DFT results

We ran HSE06-D3(BJ)//r²SCAN+rVV10 with a ωB97M-V cluster correction on the etch step (*O)SiF3 + HF(g) + MeOH(g) → *OH + CH3OH(g) + SiF4(g) (HF breaking the last Si-O back bond, with MeOH as the proton's relay; once the site has reacted with 2 HF) on amorphous SiO2 with a surface OH density of 4.1 nm⁻² (reacting Si initially has nearest neighbors F at 1.56, 1.57 and 1.57 Å and O at 1.60 Å and loses its bond to the one at 1.60 Å, 1.45 nm² cell) (remark: not checked against measurements; one patch of a glass that a learned potential made; one site of one small amorphous model; the surface is metastable, as it has a lower form) and found that its energy of co-adsorption of both molecules prior to reaction (exothermic negative) is -1.22 eV, its reaction energy ΔE_r (free reactants → free products) is 0.12 eV and its ΔE (separated reactants → adsorbed products) is -0.90 eV.
When the etch step (*N)SiF3 + HF(g) + NH3(g) → *NH + NH3(g) + SiF4(g) (HF breaking the last Si-N back bond, with NH3 as the proton's relay; once the site has reacted with 2 HF; the site also has a dative bond to *NH2) on β-Si3N4(10-10) with 4.5 NH2 and 4.5 NH per nm² (1.32 nm² cell) is calculated with rev-vdW-DF2//r²SCAN+rVV10 (remark: not checked against measurements), the energy of co-adsorption of both molecules prior to reaction (exothermic negative) is -1.50 eV, the reaction energy ΔE_r (free reactants → free products) is -0.38 eV, the ΔE (separated reactants → adsorbed products) is -1.90 eV and the desorption energy E_des of both gas-phase products is 1.52 eV.